DFT-PBEsol predicts that CaSnSe2 (R-3m) has a bulk modulus of 53 GPa.